At the r²SCAN+U level, trigonal KNaPuF₆ (#163) shows a Pu-projected spin moment magnitude from a calculation with spin-orbit coupling of 3.36 μ_B and a total spin moment M_spin with spin–orbit coupling (SOC) of 3.86 μB per formula unit.
According to r²SCAN+rVV10, tetragonal Tl₂MnSiSe₄ (#121) has a Mn-projected spin moment magnitude from a calculation with spin-orbit coupling of 4.30 μ_B.
At the r2SCAN meta-GGA level, Sc2FePt (P4/mmm) shows a Sc-projected spin moment magnitude from a calculation with spin-orbit coupling of 0.30 μ_B, a Fe-projected spin moment magnitude from a calculation with spin-orbit coupling of 2.49 μ_B and a total spin moment M_spin with spin–orbit coupling (SOC) of 1.36 μB per formula unit.
At the r2SCAN meta-GGA level, monoclinic Y₅UN₆ (#12) shows a U-projected spin moment magnitude from a calculation with spin-orbit coupling of 0.79 μ_B and a total spin moment M_spin with spin–orbit coupling (SOC) of 0.90 μB per formula unit.
According to r²SCAN+U, orthorhombic PbNi(SeO₃)₂ (#36) has a Ni-projected spin moment magnitude from a calculation with spin-orbit coupling of 1.70 μ_B.
At the r²SCAN+U level, monoclinic Tl₃CaCu₂F₉ (#5) shows a Cu-projected spin moment magnitude from a calculation with spin-orbit coupling of 0.80 μ_B.
According to r²SCAN+rVV10, monoclinic Cs₂US₃ (#12) has a U-projected spin moment magnitude from a calculation with spin-orbit coupling of 1.78 μ_B.
At the r²SCAN+U level, K2PuF6 (Immm) shows a Pu-projected spin moment magnitude from a calculation with spin-orbit coupling of 3.39 μ_B and a total spin moment M_spin with spin–orbit coupling (SOC) of 3.85 μB per formula unit.
According to r2SCAN meta-GGA, rhombohedral Np₂MnIr₃ (#166) has a Np-projected spin moment magnitude from a calculation with spin-orbit coupling of 3.36 μ_B, a Mn-projected spin moment magnitude from a calculation with spin-orbit coupling of 3.46 μ_B, an Ir-projected spin moment magnitude from a calculation with spin-orbit coupling of 0.22 μ_B and a total spin moment M_spin with spin–orbit coupling (SOC) of 3.54 μB per formula unit.
According to r²SCAN+U, monoclinic K₂PuBr₄Cl₂ (#12) has a Pu-projected spin moment magnitude from a calculation with spin-orbit coupling of 3.72 μ_B.
According to r²SCAN+rVV10, monoclinic EuAcCl₄ (#15) has a Eu-projected spin moment magnitude from a calculation with spin-orbit coupling of 6.89 μ_B and a total spin moment M_spin with spin–orbit coupling (SOC) of 7.14 μB per formula unit.
At the r2SCAN meta-GGA level, trigonal EuIr₂P₂ (#154) shows a Eu-projected spin moment magnitude from a calculation with spin-orbit coupling of 6.71 μ_B.
At the r2SCAN meta-GGA level, monoclinic HgCd₂AuO₄ (#12) shows an Au-projected spin moment magnitude from a calculation with spin-orbit coupling of 0.18 μ_B.
According to r²SCAN+U, LiMnNp2O8 (Cmmm) has a Mn-projected spin moment magnitude from a calculation with spin-orbit coupling of 3.29 μ_B and a Np-projected spin moment magnitude from a calculation with spin-orbit coupling of 0.92 μ_B.
According to r²SCAN+U, monoclinic K₅UO₅ (#12) has a U-projected spin moment magnitude from a calculation with spin-orbit coupling of 0.83 μ_B.
At the r2SCAN meta-GGA level, Na3Tl3CrO8 (R-3m) shows a Cr-projected spin moment magnitude from a calculation with spin-orbit coupling of 1.68 μ_B.
According to r²SCAN+U+rVV10, trigonal KCoNpCl₆ (#149) has a Co-projected spin moment magnitude from a calculation with spin-orbit coupling of 2.67 μ_B and a Np-projected spin moment magnitude from a calculation with spin-orbit coupling of 3.55 μ_B.
At the r2SCAN meta-GGA level, rhombohedral CaBi₂InO₆ (#146) shows an O-projected spin moment magnitude from a calculation with spin-orbit coupling of 0.13 μ_B and a total spin moment M_spin with spin–orbit coupling (SOC) of 1.00 μB per formula unit.
At the r²SCAN+rVV10 level, monoclinic SrPuO₂I (#11) shows a Pu-projected spin moment magnitude from a calculation with spin-orbit coupling of 3.94 μ_B.
According to r2SCAN meta-GGA, monoclinic U₂Mo₃Ge₄ (#14) has a U-projected spin moment magnitude from a calculation with spin-orbit coupling of 1.94 μ_B and a total spin moment M_spin with spin–orbit coupling (SOC) of 4.01 μB per formula unit.
At the r²SCAN+rVV10 level, monoclinic K₂LaPuSe₄ (#10) shows a Pu-projected spin moment magnitude from a calculation with spin-orbit coupling of 4.65 μ_B and a total spin moment M_spin with spin–orbit coupling (SOC) of 4.85 μB per formula unit.
At the r²SCAN+rVV10 level, hexagonal EuAgSb (#194) shows a Eu-projected spin moment magnitude from a calculation with spin-orbit coupling of 6.86 μ_B and a total spin moment M_spin with spin–orbit coupling (SOC) of 6.98 μB per formula unit.
According to r²SCAN+U, trigonal SrNpHfO₆ (#163) has a Np-projected spin moment magnitude from a calculation with spin-orbit coupling of 0.97 μ_B and a total spin moment M_spin with spin–orbit coupling (SOC) of 0.94 μB per formula unit.
At the r²SCAN+U level, orthoferrite YbFeO3 (Pnma) shows an Yb-projected spin moment magnitude from a calculation with spin-orbit coupling of 0.85 μ_B and a Fe-projected spin moment magnitude from a calculation with spin-orbit coupling of 3.92 μ_B.
According to r2SCAN meta-GGA, rhombohedral TiTa₂Be₉ (#166) has a Ti-projected spin moment magnitude from a calculation with spin-orbit coupling of 0.24 μ_B.
According to r2SCAN meta-GGA, orthorhombic Sc₅HfCo₆ (#65) has a Sc-projected spin moment magnitude from a calculation with spin-orbit coupling of 0.35 μ_B, a Hf-projected spin moment magnitude from a calculation with spin-orbit coupling of 0.32 μ_B, a Co-projected spin moment magnitude from a calculation with spin-orbit coupling of 1.14 μ_B and a total spin moment M_spin with spin–orbit coupling (SOC) of 2.03 μB per formula unit.
According to r2SCAN meta-GGA, UNi2Si2 (I4/mmm) has a U-projected spin moment magnitude from a calculation with spin-orbit coupling of 1.93 μ_B.
At the r2SCAN meta-GGA level, Mn2Ir5SnB2 (P4/mbm) shows a Mn-projected spin moment magnitude from a calculation with spin-orbit coupling of 4.20 μ_B.
According to r2SCAN meta-GGA, hexagonal Rb₂PaSi₃O₉ (#176) has a Pa-projected spin moment magnitude from a calculation with spin-orbit coupling of 0.75 μ_B.
At the r2SCAN meta-GGA level, tetragonal TaMoFe (#129) shows a Ta-projected spin moment magnitude from a calculation with spin-orbit coupling of 0.29 μ_B and a Fe-projected spin moment magnitude from a calculation with spin-orbit coupling of 2.39 μ_B.
According to r2SCAN meta-GGA, Ta3Mn2Rh (P4/mmm) has a Rh-projected spin moment magnitude from a calculation with spin-orbit coupling of 0.30 μ_B.
According to r2SCAN meta-GGA, orthorhombic V₂RhIr (#38) has a V-projected spin moment magnitude from a calculation with spin-orbit coupling of 0.36 μ_B.